Calculated properties

Task: estimate the r2SCAN+SOC result for positive charge carriers (holes) in hexagonal Na3Bi in P6_3/mmc (remark: The undoped crystal's own electrons and holes change the coefficient by 10 μV/K or more up to 10¹⁹ per cm³ at 300 K, up to 10²⁰ at 600 K and up to 10²⁰ at 900 K, and the second set's often at heavier doping and lower temperature too. Those values, of which some even have their sign reversed, hang on the gap, and on giving electrons and holes the same relaxation time. r2SCAN can close a real gap. HSE06 gives these bands a gap of 0.02 eV).
Answer: Seebeck coefficient at 300 K (doping 1e+18 per cm³) -6 μV/K, Seebeck coefficient at 300 K (doping 1e+19 per cm³) 148 μV/K, Seebeck coefficient at 300 K (doping 1e+20 per cm³) 96 μV/K and Seebeck coefficient at 300 K (doping 1e+21 per cm³) 43 μV/K

Task: estimate the r2SCAN+rVV10 result for AsPO4 in Pnma.
Answer: mean phonon frequency (As) 223 cm-1, mean phonon frequency (P) 630 cm-1 and mean phonon frequency (O) 516 cm-1

Q: What does r2SCAN+U give for InAlCr2O6 in R3 (at 300 K)?
A: The median free path (heat carriers) is 130 nm, the median speed (heat carriers) is 4.1 km/s and the median lifetime (heat carriers) is 24 ps.

Q: What does r2SCAN give for Sr2PtSbO6 in C2/m (at 600 K)?
A: The lattice thermal conductivity is 2.8 W/(m K), the isotopically pure lattice thermal conductivity is 2.8 W/(m K), the lattice thermal conductivity in 100 nm grains is 2.2 W/(m K), the lattice thermal diffusivity is 1.0 mm²/s, the isochoric heat capacity is 2.75 MJ/(m³ K) and the heat capacity weighted anharmonic linewidth percent of frequency is 4.9.

Q: What does r2SCAN+rVV10 give for MnNb2S6 in C2/m (at 300 K)?
A: The median free path (heat carriers) is 86 nm, the median speed (heat carriers) is 3.1 km/s and the median lifetime (heat carriers) is 23 ps.

Task: estimate the r2SCAN result for Au3NbTe2Se2 in Cmm2.
Answer: powder d 23.6 pm/V, largest d with pump and harmonic polarised alike 36.7 pm/V and Miller ratio 0.044 pm/V

Task: estimate the HSE06 result for BaAlTaO5 in C2/c.
Answer: electronic permittivity 3.60, refractive index 1.90, birefringence 0.050, reflectance below the gap 0.096 and electronic polarisability 12.5 Å³ per formula unit

Q: What does r2SCAN+U give for α-SrCr2O4 (at 300 K)?
A: The lattice thermal conductivity is 15 W/(m K), the isotopically pure lattice thermal conductivity is 16 W/(m K), the lattice thermal conductivity in 100 nm grains is 10 W/(m K), the lattice thermal diffusivity is 6.2 mm²/s, the isochoric heat capacity is 2.48 MJ/(m³ K) and the heat capacity weighted anharmonic linewidth percent of frequency is 0.68.